First-principles data

- Pd6Al5(001) surface in Immm, #71, 12.9 Å film: HISS (remark: doubtful: it includes the strain energy of another functional's geometry) surface energy 1.41 J/m2
- MgTi2C(11-20) surface in P63/mmc, #194, 7.7 Å film: PET-OMAD-S (machine-learned potential) surface energy 2.17 J/m2
- ZnAl(100) surface in P4/nmm, #129, 4.2 Å film: optB88-vdW (remark: doubtful: it includes the strain energy of another functional's geometry) surface energy 0.90 J/m2
- Ti2NbPt3(001) surface in Imma, #74, 5.9 Å film: PBEsol surface energy 2.54 J/m2
- Ag3Te(311) surface in Pm-3m, #221, 7.7 Å film: HSE06 (remark: doubtful: it includes the strain energy of another functional's geometry) surface energy 0.25 J/m2
- K2TlCl3(001) surface in Immm, #71, 6.7 Å film: HSE06 surface energy 0.27 J/m2
- 15R-zinc sulphide(11-20) surface, 7.6 Å film: PET-MAD-S 1.6 (machine-learned potential) surface energy 0.52 J/m2
- Sr3Au2Sn(110) surface in P4/mmm, #123, 5.4 Å film: r2SCAN surface energy 0.56 J/m2
- Mg2CdZnO4 in P3m1, (11-20) surface, 6.7 Å film: HSE06 surface energy 1.03 J/m2
- YNi2CuGa4(10-10) surface in R-3m, #166, 4.7 Å film: r2SCAN (remark: doubtful: the cells may differ in a second way, such as a distortion that only some of them made, so their differences needn't come from the stated change) surface energy 1.20 J/m2
- chromium monosilicide (CrSi) in P4/nmm, #129, (100) surface, 10.5 Å film: PET-OMat-S (machine-learned potential) surface energy 2.59 J/m2
- CdSnZn2Te4(100) surface in I-4, #82, 16.3 Å film: PET-OMat-S (machine-learned potential) surface energy 0.22 J/m2
- Ru5PdGa6 in Immm, (001) surface, 19.1 Å film: vdW-DF3-opt1 (remark: doubtful: it includes the strain energy of another functional's geometry) surface energy 2.00 J/m2
- Y3Cu2In3(10-10) surface in P-62m, #189, 19.4 Å film: r2SCAN surface energy 1.40 J/m2
- CdHg4Te5 in Imm2, (100) surface, 4.6 Å film: PBEsol surface energy 0.16 J/m2
- HoAu2(100) surface in I4/mmm, #139, 3.7 Å film: PET-OMat-S (machine-learned potential) surface energy 1.18 J/m2